{"formula": "orthorhombic Ba4CN4", "sg": "No. 62", "xc": "r²SCAN", "carbon electric field gradient (V_zz) [×10²¹ V/m²]": -3.74, "C quadrupolar asymmetry parameter η_Q": 0.01}
{"formula": "La5Bi4S", "sg": "Immm", "xc": "r²SCAN+rVV10", "interband ε_2 at 3 eV": 11, "interband ε_2 at 5 eV": 9.5}
{"formula": "monoclinic RhCa2SbO6", "sg": "No. 14", "case": "121Sb nuclear gamma resonance (NGR) spectrum", "xc": "r²SCAN", "antimony isomer shift referenced to InSb [mm/s]": 7.60, "e²qQ for Sb [mm/s]": 0.95, "antimony electric field gradient (V_zz) [×10²¹ V/m²]": -2.16, "Sb quadrupolar asymmetry parameter η_Q": 0.13}
{"formula": "monoclinic SnIn2Tl2Cl6", "sg": "No. 12", "xc": "r²SCAN+rVV10", "nearest-neighbour Sn–Cl distance [Å]": 2.84, "nearest-neighbour In–Cl distance [Å]": 3.00, "nearest-neighbour Tl–Cl distance [Å]": 3.07}
{"formula": "monoclinic Zn9Pd3Y", "sg": "No. 12", "xc": "r²SCAN", "g(E_F) [per eV per atom]": 0.36}
{"formula": "Pt7Ag3", "sg": "Amm2", "xc": "r²SCAN", "450 nm reflectance [%]": 64, "550 nm reflectance [%]": 70, "633 nm reflectance [%]": 72, "650 nm reflectance [%]": 73}
{"formula": "monoclinic C4H10Cl2N10Zn", "sg": "No. 15", "xc": "HSE06", "calculated minimum direct energy gap [eV]": 5.75, "calculated band gap with SOC [eV]": 5.73}
{"formula": "monoclinic Li3RbTe2", "sg": "No. 12", "xc": "r²SCAN+rVV10 shifted to the HSE06 gap", "static index of refraction (electronic only)": 2.13, "ε_∞": 4.55, "RI at 589 nm": 2.26, "long-wavelength Δn": 0.014, "birefringence Δn at 589 nm": 0.021, "Abbe number V_d": 12}
{"formula": "orthorhombic Au5Pt5Ca2", "sg": "No. 47", "xc": "r²SCAN", "average interband contribution to Im(ε) in the 800–2500 nm range": 33}
{"formula": "tetragonal AlPd2Hf2", "sg": "No. 127", "xc": "r²SCAN", "stiffness matrix element C11 [GPa]": 205, "stiffness matrix element C12 [GPa]": 130, "stiffness matrix element C13 [GPa]": 127, "stiffness matrix element C33 [GPa]": 210, "stiffness matrix element C44 [GPa]": 70.3, "stiffness matrix element C66 [GPa]": 62.4}
{"formula": "hexagonal Ni7Tm3B2", "sg": "No. 194", "xc": "r²SCAN", "interband ε_2 at 0.5 eV": 44, "interband ε_2 at 0.75 eV": 61, "interband ε_2 at 1 eV": 53, "interband ε_2 at 1.25 eV": 38, "interband ε_2 at 1.5 eV": 32, "interband ε_2 at 2 eV": 22}
{"formula": "orthorhombic In5MgSc2", "sg": "No. 55", "xc": "r²SCAN", "optical absorption per unit volume of a small spherical particle in water between 400 and 700 nm [μm²/μm³]": 14, "optical absorption per unit volume of a small spherical particle in water between 700 and 1350 nm [μm²/μm³]": 3.1}